Calculated properties

r2SCAN run on amorphous indium gallium zinc oxide with an atomic ratio of In:Ga:Zn = 4:2:3, In atom (bonded to 5 O; 3.88 Å from the defect) at interstitial H (charge -1; as a hydroxyl; nearest metals Zn at 2.5 Å, In at 2.5 Å, In at 2.5 Å, In at 2.7 Å and Zn at 2.9 Å) (remark: not checked against measurements; a learned potential made the glass; it may ionize in a larger cell; metals trap two of the electrons, and in HSE06 such forms are almost never as stable as charge +1; without the cell's charged background, about 0.2 eV higher per unit of positive charge; with the core hole its sign may differ) finished: initial-state In 1s core-level binding energy shift relative to the In average in the defect-free film = 0.09 eV, In 1s BE shift (initial state only, same atom, defective minus pristine) = -0.31 eV
r2SCAN run on amorphous In-Ga-Zn oxide (In:Ga:Zn = 4:1:1), In atom (bonded to 5 O; 3.23 Å from the defect) at interstitial H (charge -1; as H on metal; nearest metals In at 1.8 Å, In at 2.1 Å, Zn at 2.2 Å, Zn at 2.8 Å and Ga at 3.0 Å) (remark: not checked against measurements; a learned potential made the glass; the structure isn't a minimum in HSE06; usually not the lowest form at this charge; without the cell's charged background, about 0.2 eV higher per unit of positive charge; with the core hole its sign may differ) finished: initial-state In 1s core-level binding energy shift relative to the In average in the defect-free film = 0.12 eV, In 1s BE shift (initial state only, same atom, defective minus pristine) = -0.01 eV